Simulation summary

Calculations on rhombohedral Ti₅Co [#166] with PET-OMat-S (machine-learned potential) (remark: doubtful: the cell and its end members may not have kept one structure) yield a mixing energy relative to Ti and Co in the P63/mmc structure of -101.6 meV/atom.